DFT results

Crystal; Functional; Remark; C-N distance in the transition state (breaking bond) [Å]; Magnitude of the transition state's imaginary frequency (rigid slab) [cm-1]; Net Bader charge on the adsorbate in the transition state [e]; Zero-point correction to the forward barrier [eV]
the reaction HCN* → CH* + N* on Ru(10-11); rev-vdW-DF2; -; 1.80; 477; -1.12; -0.07
CH3C(CH2)(CH3)N* → CH3C(CH2)CH3* + N* on the Si-terminated TaSi2(10-12) surface; rev-vdW-DF2; "the surface itself rearranges; the barrier may be far too high, as the path may not begin at the reactant's lowest pose"; 2.21; 264; -1.85; -0.09
reaction CHNH2* → NH2* + CH* on Si/Ti-terminated C54-TiSi2(131) (axes a < b < c); rev-vdW-DF2; -; 2.02; 424; -1.43; -0.10
CHNH2(ads) → NH2(ads) + CH(ads) on IrSi(011) with Si termination, axes b < a < c; rev-vdW-DF2; -; 2.14; 281; -0.71; -0.10
CH3N(CH)CH2CN(CH)CH3(a) → CH3N(CH)CCH2(a) + CH3NCH(a), CoAl(110), Al/Co termination; rev-vdW-DF2; -; 1.90; 352; -1.37; -0.05
surface reaction CH3NC(CH3)(O)NCH3_ads → CH3NC(CH3)O_ads + CH3N_ads over Ni(111); rev-vdW-DF2; -; 1.99; 414; -1.05; -0.06
CH3NH2* → CH3* + NH2* step on the Ni/Si-terminated NiSi(010) slab (bulk axes ordered b < a < c); rev-vdW-DF2; -; 2.22; 501; -0.48; -0.18
HCN* dissociation into CH* and N* on the N-terminated ε-TaN(10-11) surface; rev-vdW-DF2; the barrier may be too low, as DFT didn't follow the whole path; 2.31; 266; -2.02; -0.07